Computed values

When a ruthenium dopant on an iron site (Ru(Fe)) in Fe1 Pt2 Ti1 (space group P4/mmm) (1 of 8 replaced) is calculated with optB88-vdW (remark: doubtful: it includes the strain energy of another functional's geometry), the ΔE_sub is 0.02 eV.
We ran vdW-DF3-opt1 on an arsenic dopant on a silicon site (As(Si)) in Si1 Sn3 Zr5 (space group P6_3/mcm) (1 of 4 replaced) (remark: doubtful: it includes the strain energy of another functional's geometry) and found that its ΔE_sub is -0.70 eV.
When a germanium dopant on an antimony site (Ge(Sb)) (site 1 of 4) in Al7 As1 P2 Sb4 (space group R3m) (1 of 16 replaced) is calculated with PET-OMat-S (machine-learned potential), the ΔE_sub is 0.56 eV.
When a potassium dopant on a strontium site (K(Sr)) (3-fold site) in Cl2 H12 Sr7 (space group P-6) (1 of 14 replaced) is calculated with DFT-HSE06 (remark: doubtful: it includes the strain energy of another functional's geometry), the ΔE_sub is 4.22 eV.